formula  symmetry  case  functional  result  experiment
orthorhombic iron diantimonide (FeSb2)  Pnnm  no spin  DFT (r2SCAN)  mass density 8.36 g cm⁻³; atomization energy per atom 3.12 eV atom⁻¹  FeSb2 (marcasite, Pnnm): density = 8.27 g/cm³ (from X-ray cell)
monoclinic chromium(II,III) fluoride (Cr2F5)  C2/c  -  DFT (r2SCAN)  net magnetic moment μ 0.0 μ_B/atom  -
hexagonal Y3InN2  P63/mmc  -  DFT (r2SCAN)  net magnetic moment μ 0.0 μ_B/atom  -
hexagonal boron nitride (BN)  P63/mmc  -  DFT (r2SCAN)  mass density 2.21 g cm⁻³; atomization energy per atom 6.87 eV atom⁻¹  density = 2.27 g/cm³ (h-BN), cohesive energy = 6.6 eV per atom (hexagonal)
monoclinic ditellurium pentoxide (Te2O5)  P21  -  r2SCAN0  formation energy -1.0 eV atom⁻¹  -
orthorhombic CaGaAs (103) surface  Pnma  -  DFT (r2SCAN)  γ_surf 0.7 J/m^2  -
cubic NaCa6La  Fm-3m  no spin  DFT (r2SCAN)  mass density 1.99 g cm⁻³; atomization energy per atom 2.10 eV atom⁻¹; electronic density of states at the Fermi level N(EF) 1.872 per eV per atom  -
rhombohedral Ca3Pd7B2  R-3m  -  PBEsol+DMFT at 600 K with a fixed double counting, paramagnetic  DMFT bandgap Eg in the PM phase 0.0 eV; DMFT mass enhancement 1/Z 1.01; linear specific-heat coefficient γ (DMFT, per f.u.) 4.8 mJ/(mol K²); largest DMFT instantaneous on-site magnetic moment (z component) 0.70 μB; largest screened local moment along one axis from paramagnetic DMFT 0.02 μB  -
CrAl4  Im-3m  double counting: fixed, kelvin: 600  PBEsol+DMFT at 600 K with a fixed double counting, paramagnetic  DMFT bandgap Eg in the PM phase 0.0 eV; DMFT mass enhancement 1/Z 1.19; linear specific-heat coefficient γ (DMFT, per f.u.) 0.4 mJ/(mol K²); largest screened local moment along one axis from paramagnetic DMFT 0.10 μB; largest DMFT instantaneous on-site magnetic moment (z component) 1.90 μB  -
cubic magnesium metastannate (MgSnO3)  Pm-3m  -  DFT (r2SCAN)  mass density 5.03 g cm⁻³; energy relative to competing phases 655 meV per atom; atomization energy per atom 4.36 eV atom⁻¹  -
monoclinic Sc6SbSe5  C2/m  -  DFT (r2SCAN)  net magnetic moment μ 0.0 μ_B/atom  -
B19 TiPd (110) surface  Pmma  -  DFT (r2SCAN)  γ_surf 1.9 J/m^2  -